{"formula": "MgSi16O32", "sg": "P2/m", "xc": "r2SCAN", "E_form [eV atom⁻¹]": -2.9}
{"formula": "O6 Pb1 Ru2", "sg": "P-31m", "xc": "r2SCAN", "E_form [eV atom⁻¹]": -1.2}
{"formula": "Ag1 Cu7 P16", "sg": "P1", "xc": "r2SCAN", "E_form [eV atom⁻¹]": -0.1}
{"formula": "Ag1 Al1 Te4 Zn2", "sg": "I-42m", "xc": "r2SCAN", "E_form [eV atom⁻¹]": -0.5}
{"formula": "Ba2 F2 O2 Pd1", "sg": "I4/mmm", "xc": "r2SCAN", "E_form [eV atom⁻¹]": -2.8}
{"formula": "As9 Si13", "sg": "P2/m", "xc": "r2SCAN", "E_form [eV atom⁻¹]": -0.1}
{"formula": "Ge2 In3 Li3", "sg": "P6_3/mcm", "xc": "r2SCAN", "E_form [eV atom⁻¹]": -0.1}
{"formula": "N3 Ti3 Zr1", "sg": "Cm", "xc": "r2SCAN", "E_form [eV atom⁻¹]": -1.7}
{"formula": "Mg4 O5 V1", "sg": "R-3m", "xc": "r²SCAN+U", "E_form [eV atom⁻¹]": -2.9}
{"formula": "As1 Ga1 Se1", "sg": "R-3m", "xc": "r²SCAN+rVV10", "E_form [eV atom⁻¹]": -0.4}
{"formula": "Ir3Sn2Bi", "sg": "P-62m", "xc": "r2SCAN", "E_form [eV atom⁻¹]": -0.1}
{"formula": "Al1 Ge1 Te1", "sg": "R-3m", "xc": "r²SCAN+rVV10", "E_form [eV atom⁻¹]": -0.3}
{"formula": "B2 C2 Li1", "sg": "P-3m1", "xc": "r2SCAN", "E_form [eV atom⁻¹]": 0.0}
{"formula": "B2 Se6 Sn1 Ti1", "sg": "R-3", "xc": "optB88-vdW", "E_form [eV atom⁻¹]": -0.4}
{"formula": "Cu1 Si1 Te3", "sg": "P-31m", "xc": "rev-vdW-DF2", "E_form [eV atom⁻¹]": 0.0}
{"formula": "ordered K0.5Li0.5C6", "sg": "P6/mmm", "xc": "r2SCAN", "E_form [eV atom⁻¹]": 0.0}
{"formula": "Bi4Au2O9", "sg": "P-421c", "xc": "HSE06", "E_form [eV atom⁻¹]": -0.8}
{"formula": "CaLaCoPtO6", "sg": "Pc", "xc": "r2SCAN", "E_form [eV atom⁻¹]": -2.1}
{"formula": "Cr1 F6 Ga1", "sg": "R-3", "xc": "r²SCAN+U", "E_form [eV atom⁻¹]": -3.0}
{"formula": "Be3 Mn1", "sg": "Pm-3m", "xc": "PBEsol", "E_form [eV atom⁻¹]": -0.2}
{"formula": "BeGa2O4", "sg": "I-4", "xc": "r2SCAN", "E_form [eV atom⁻¹]": -2.2}
{"formula": "La1 Sb3 Te6", "sg": "R3m", "xc": "optB86b-vdW", "E_form [eV atom⁻¹]": -0.4}
{"formula": "Co1 P1 Ru1 Si1", "sg": "Pmn2_1", "xc": "r2SCAN", "E_form [eV atom⁻¹]": -0.6}
{"formula": "BeV2O4", "sg": "P21/c", "xc": "r²SCAN+U", "E_form [eV atom⁻¹]": -2.7}
{"formula": "silicon monotelluride (SiTe)", "sg": "P-3m1", "xc": "r²SCAN+D4", "E_form [eV atom⁻¹]": 0.3}
{"formula": "Ge1 Ni6 Sc12", "sg": "Im-3", "xc": "r2SCAN", "E_form [eV atom⁻¹]": -0.4}
{"formula": "Hf1 N4 Sc3", "sg": "I4/mmm", "xc": "r2SCAN", "E_form [eV atom⁻¹]": -2.2}
{"formula": "Ba1 Ca1 Mg1 N4 W1", "sg": "I-4", "xc": "r2SCAN", "E_form [eV atom⁻¹]": -1.1}
{"formula": "GdAgTi2O6", "sg": "Pmc21", "xc": "r2SCAN", "E_form [eV atom⁻¹]": -3.0}
{"formula": "Al3 Li2 O6 Pt1", "sg": "P6_3/mmc", "xc": "r2SCAN", "E_form [eV atom⁻¹]": -2.7}
{"formula": "Fe2 Ni1", "sg": "I4/mmm", "xc": "r2SCAN", "E_form [eV atom⁻¹]": -0.1}
{"formula": "V2Mn5Co2Ga3", "sg": "I4mm", "xc": "r2SCAN", "E_form [eV atom⁻¹]": -0.3}